When Cl substituting for Ru at the Σ7 (321)[-111] symmetric tilt grain boundary in CsCl-type RuAl (1.0 solute atoms per nm²) is calculated with LAK + Landauer transport (remark: the same calculation in r2SCAN missed its lab check on pure metals' clean boundaries; may not be converged), the specific resistance added to the clean boundary's is 0.16 fΩ m², the specific resistance is 1.34 fΩ m², the mean electron reflection probability is 64.6 % and the Landauer conductance per area is 0.4834 ×10¹⁵ S/m².
When $\mathrm{V_{Si}}$ in 4H-CSi (P6$_{3}$mc, No. 186) (on the hexagonal site of Si, net spin 2 μB at charge 0 and 3 μB at charge -1, in a metastable form at charge 0) is calculated with DFT-HSE06 (remark: may be a broken-symmetry spin state), the transition level above valence band (0/-1) is 1.24 eV and the transition level below conduction band (0/-1) is 1.90 eV.
When the gas-phase dissociative ionization e⁻ + ZrCp(NH2)2 → Zr(NH2)2 + Cp⁺ + 2 e⁻ is calculated with r2SCAN-D4//ωB97X-D3(BJ) (remark: not checked against measurements; a ground state's spin is unsure), the thermochemical threshold energy at 0 K is 12.62 eV.
When hydrogen interstitial (H_i) in amorphous In-Zn oxide with In:Zn = 1:5 (charge +1, as a hydroxyl whose O is bonded to Zn at 1.97 Å, Zn at 2.05 Å, Zn at 2.09 Å, with the next O 2.07 Å from H) is calculated with DFT-r2SCAN (remark: a learned potential made the glass; this method's wavenumbers just missed their lab check), the harmonic O-H stretch wavenumber is 3618 cm-1, the O-H bond length is 0.969 Å and the Bader charge of H is 0.57 e.
When EtI adsorbed on bare Ru(0001) (coverage 0.99 per nm², intact) is calculated with r2SCAN+rVV10 (remark: at best metastable, as a reacted form is lower in r2SCAN+rVV10), the shortest bond from adsorbate I to surface Ru is 2.68 Å, the largest change in I-C bond length on adsorption is 0.092 Å, the largest change in C-C bond length on adsorption is -0.010 Å and the largest change in C-H bond length on adsorption is 0.008 Å.
When gaseous SiEt(NMe2) (name: (dimethylamido)(ethyl)silicon) is calculated with ωB97M-V without VV10//ωB97X-D3(BJ), the dipole moment is 2.01 D.
We ran ωB97M-V/SMD//B3LYP-D4 on Ge-Si bond breaking by NH$_{2}$O⁻(aq) in SiGe modeled as a GeH$_{2}$(SiH$_{3}$)-SiH$_{3}$ cluster (3 further explicit waters, etchant at 1 mol/L, direct path with no adduct) (remark: this method missed its lab check; no saddle was found, so a constrained structure stands in for it) and found that its Gibbs energy of the first transition state relative to the separated reactants (Ge-O forms and Ge-Si breaks, 25 °C) is 106.2 kJ/mol.
We ran r2SCAN+rVV10//rev-vdW-DF2 on the reaction CH3N(CH3)CHC(CH2)O* → CH3N(CH2)CHC(CH2)O* + H* on Ni-terminated δ-Ni2Si(100) (axes b < a < c) (remark: not checked against measurements) and found that its reaction energy (each species adsorbed separately) is 0.37 eV.
We ran PBE0-D3(BJ)//ωB97X-D3(BJ) on the gas-phase dissociative ionization e⁻ + GeMe(SiH3) → GeMe⁺ + SiH3 + 2 e⁻ (remark: not checked against measurements) and found that its thermochemical threshold energy at 0 K is 9.38 eV.
When AlCl3F(ads) on IrAl(110) with Al/Ir termination is calculated with rev-vdW-DF2 (remark: this method missed its lab check; some starts fell apart, so it may be short-lived), the formation energy (against Al(s), HCl(g), HF(g) and H2(g)) is -6.02 eV.
When an O vacancy in a stack of monoclinic ZrO2(010) between TiN(001) electrodes (2.0 Å from the electrode's outer plane at interface 2, at a site bonded to 1 Ti + 2 Zr, 9.2×10¹³ per cm²) is calculated with DFT-PBEsol (remark: one site in one model), the number of Bader electrons that the electrode gains from the defect is 0.53.
When CH$_{3}$CC adsorbed on the (110) facet of Al$_{3}$Ta with Al as the terminating layer is calculated with rev-vdW-DF2 (remark: this method missed its lab check), the formation energy (against CH4(g) and H2(g)) is 3.71 eV.
We ran DFT-HSE06 on $\mathrm{Si_{i}}$ in beta-N$_{4}$Si$_{3}$ (charge -1, spin 1/2, about Cs symmetry, nucleus: Si with 1 N at 2.08 Å and 1 Si at 2.28 Å, part of the defect and with the most spin) and found that its net spin on the atom (in its Voronoi cell) is 0.649 electrons, its net s spin on the atom (in its PAW sphere) is 0.004 electrons, its net p spin on the atom (in its PAW sphere) is 0.240 electrons and its net d spin on the atom (in its PAW sphere) is 0.002 electrons.
When missing O atom with N added, near the boundary of amorphous Al$_{2}$O$_{3}$ on amorphous InGaZnO$_{4}$ (0.7 Å into the amorphous InGaZnO4 from interface 2) is calculated with DFT-HSE06 (remark: one site in one model), the net spin moment (charge state -1) is 0.00 μB, the length of the N atom's shortest bond, to Al (charge state -1) is 1.785 Å and the intrinsic atomic orbital (IAO) charge of the N atom (charge state -1) is -1.05 e.
When (Gd, Ta) co-doped monoclinic Hf$_{0.5}$Zr$_{0.5}$O$_{2}$ (P21/c) with 6.25% Gd and 6.25% Ta on the cation sites (stress-free, one quasi-random Hf14Zr14Gd2Ta2O64 cell) is calculated with r2SCAN+rVV10 (remark: not checked against measurements), the energy relative to the polar Pca21 phase is -29.7 meV per formula unit.
We ran HSE06 on r2SCAN geometries on an O atom (bonded to 1 In, 2 Ga and 1 Zn; 3.78 Å from the defect) at interstitial H (charge -1; as H on metal; nearest metals In at 1.9 Å, In at 1.9 Å, Zn at 2.7 Å, In at 3.2 Å and In at 3.3 Å) in a-InGaZnO (In:Ga:Zn = 3:2:1) (remark: such values missed their lab check; a learned potential made the glass; usually not the lowest form at this charge; the sign means little, as η is near 1) and found that its quadrupole coupling C_Q of ¹⁷O is -2.67 MHz.
We ran r2SCAN-D4//ωB97X-D3(BJ) on the gas-phase abstraction Ru(PhEt)(chd) + OH → Ru(cyclo[C(CHCH3)CHCHCHCHCH])(chd) + H2O (PhEt: ethylbenzene, chd: 1,3-cyclohexadiene) (remark: the same calculation in ωB97M-V missed its lab check on activation energies) and found that its activation enthalpy at 298 K (from separated reactants, doublet path) is -90.0 kJ/mol.
We ran r2SCAN+rVV10 on a C atom (bonded to 3 H and Al, and to Hf of the surface) of intact adsorbed AlMe2(OiPr) on HfO$_{2}$($\bar{1}$11) (monoclinic, hydroxylated, 2.3 terminal OH nm⁻² + 2.3 bridging OH nm⁻²) (coverage 0.76 per nm²) and found that its shortest bond length C-H is 1.09 Å, its longest bond length C-H is 1.10 Å, its bond length C-Al is 2.08 Å, its bond length C-Hf (to the surface) is 2.55 Å and its height above the adsorbate-free surface's top heavy atom is 0.7 Å.
When SiH3 adsorbed on Si-terminated NiSi2(111) precovered with 3.3 acac per nm² (1.54 nm² cell, acac: acetylacetonate) is calculated with optB88-vdW//rev-vdW-DF2 (remark: the same calculation in rev-vdW-DF2 missed its lab check on clean surfaces; the clean surface's cell may differ in width), the change in adsorption energy from the clean surface (positive if weaker) is 0.20 eV.
When the 4-cation-layer unsupported (101) slab of anatase TiO$_{2}$ (space group I41/amd) (2×1 cell, with 2 × (O added as a peroxide) on each face per 39 Å² cell) is calculated with r2SCAN+rVV10 (remark: not checked against measurements), the mean cation Bader charge in cation layer 1 (counted from the surface, mean of both faces) is 2.28 e and the mean cation Bader charge in cation layer 2 (counted from the surface, mean of both faces) is 2.36 e.
We ran r2SCAN+rVV10 on polar orthorhombic (Pca21) Hf0.75Zr0.25O2 with La on 6.25% of the cation sites and compensating vacancies on 1.56% of the O sites (stress-free, one quasi-random Hf23Zr7La2O63 cell) and found that its volume per cation site is 33.96 Å³ and its mean polar displacement of the anions from their fluorite sites is 0.278 Å.
When the abstraction MoO$_{2}$I$_{2}$(g) + CH$_{3}$(g) → MoO$_{2}$I(g) + CH$_{3}$I(g) is calculated with transition-state theory with Eckart tunneling on CCSD(T)//ωB97X-D3(BJ) (remark: not checked against measurements; part of the path wasn't followed, so the barrier may be higher; its basis overbinds saddles with such heavy atoms, so the barrier is probably too low), the log10 of the rate constant in cm³ molecule⁻¹ s⁻¹ (100 °C, high-pressure limit) is -16.3, the log10 of the rate constant in cm³ molecule⁻¹ s⁻¹ (200 °C, high-pressure limit) is -15.5, the log10 of the rate constant in cm³ molecule⁻¹ s⁻¹ (300 °C, high-pressure limit) is -14.9 and the log10 of the rate constant in cm³ molecule⁻¹ s⁻¹ (400 °C, high-pressure limit) is -14.5.
When a Zn atom (bonded to 4 O at 1.89 to 2.11 Å) (the highest in coupling of 3 such) in InGaZnO$_{4}$ quenched into the amorphous state at 270 K ps⁻¹ (defect-free, quenched sample 8) is calculated with HSE06 on r2SCAN geometries (remark: such values missed their lab check; a learned potential made the glass), the quadrupole coupling C_Q of ⁶⁷Zn is 32.9 MHz.
When $\mathrm{Ti_{Ga}}$ in hexagonal GaN (charge 0, spin 1/2, about Cs symmetry, nucleus: N with 3 Ga at 1.93 to 1.94 Å and 1 Ti at 2.01 Å, 2.01 Å from the atom with the most spin, mean of 2 alike) is calculated with r2SCAN on HSE06 geometries (remark: in a test radical the isotropic part was over 25% off the all-electron value), the isotropic ¹⁴N hyperfine coupling a is -2.41 MHz and the axial ¹⁴N hyperfine coupling b (A∥ = a + 2b) is 0.52 MHz.
When LaPdAs (P63/mmc) (r2SCAN structure) is calculated with DFT-HSE06 (remark: its Fermi surface is small, so slight doping could change this greatly), the ballistic conductance per area (across the (0001) plane) is 0.0192 ×10¹⁵ S/m², the ballistic conductance per area (across the (10-10) plane) is 0.0498 ×10¹⁵ S/m², the ballistic conductance per area (across the (11-20) plane) is 0.0496 ×10¹⁵ S/m² and the ballistic conductance per area (across the (10-11) plane) is 0.0462 ×10¹⁵ S/m².
When an O atom (bonded to 2 In and 1 Ga; to 1 In and 2 Ga without the defect; 2.29 Å from the defect) at an O vacancy holding one H (charge +1; as H on metal; the missing O was bonded to 1 In and 2 Ga; nearest metals Ga at 1.8 Å, In at 1.9 Å, Ga at 2.2 Å, Ga at 3.6 Å and Ga at 3.7 Å) in amorphous In-Ga-Zn oxide (In:Ga:Zn = 1:2:1) is calculated with DFT-r2SCAN (remark: such values missed their lab check; a learned potential made the glass; includes a lasting rearrangement of the glass), the quadrupole coupling C_Q of ¹⁷O is 5.08 MHz and the field-gradient asymmetry η is 0.67.
We ran optB88-vdW//r2SCAN+rVV10 on the reaction Si-H* + Si2H6 → Si-SiH3* + SiH4 on Si(100)-(2×1), with one H on each dimer atom (1.18 nm² cell) (remark: r2SCAN+rVV10 missed its lab check on barriers) and found that its activation barrier (from the adsorbed state) is 2.27 eV and its transition-state energy (relative to the separated reactants) is 1.81 eV.
When atomic H adsorbed on Al-terminated θ-CuAl2(001) precovered with 4.1 CH3 per nm² (1.46 nm² cell) is calculated with optB88-vdW//rev-vdW-DF2 (remark: the same calculation in rev-vdW-DF2 missed its lab check on clean surfaces; the surface itself rearranges), the formation energy (against H2(g)) is -0.21 eV and the change in adsorption energy from the clean surface (positive if weaker) is -0.07 eV.
When a Zn atom (neighbours O at 1.88, 1.93 and 1.94 Å; nearest metal In at 3.00 Å; 2.14 Å from the defect) at an O vacancy (charge +1; the missing O was bonded to 3 In and 1 Zn; nearest metals In at 2.0 Å, Zn at 2.1 Å, In at 2.2 Å, In at 2.6 Å and Zn at 3.6 Å) in a-InGaZnO (In:Ga:Zn = 2:1:2) is calculated with HSE06 on r2SCAN geometries (remark: not checked against measurements; a learned potential made the glass; the isotropic part lacks core polarization; this form is never the stable one in HSE06), the isotropic ⁶⁷Zn hyperfine coupling is 14.9 MHz, the principal ⁶⁷Zn hyperfine value (smallest in size) is 11.7 MHz, the principal ⁶⁷Zn hyperfine value (middle in size) is 13.2 MHz and the principal ⁶⁷Zn hyperfine value (largest in size) is 19.7 MHz.
We ran BEEF-vdW on rescaled rev-vdW-DF2 geometries on As in place of one Ni atom 1.4 Å below the Al-terminated NiAl(100) surface (remark: the same calculation in rev-vdW-DF2 missed its lab check on pure metals; the clean slab may be magnetic; metastable, as the impurity lies over 1 eV lower away from the site) and found that its substitution energy (As taken from gaseous AsH3 minus 3/2 H2, Ni returned to ferromagnetic solid Ni) is 1.70 eV.
When adsorbed Pd cluster of size n = 6 on Ta(110) (lowest form found, unreacted with the surface) is calculated with RPBE (remark: the same calculation in r2SCAN+rVV10 missed its lab check), the binding energy per atom against isolated adatoms (positive if bound) is -0.09 eV, the energy to detach one atom as an isolated adatom is -0.49 eV, the binding energy per atom against free atoms (positive if bound) is 4.28 eV, the energy to split into adsorbed clusters of 4 and 2 atoms is -0.43 eV and the energy to split into adsorbed clusters of 3 and 3 atoms is -0.41 eV.
When antipolar orthorhombic (Pbca) Hf0.5Zr0.5O2 with Y on 6.25% of the cation sites and compensating vacancies on 1.56% of the O sites (clamped to the polar phase's (111) plane at 0% biaxial strain, in its own lowest orientation, one quasi-random Hf15Zr15Y2O63 cell) is calculated with r2SCAN+rVV10, the effective coordination number of O is 3.4 and the mean bond length of O is 2.143 Å.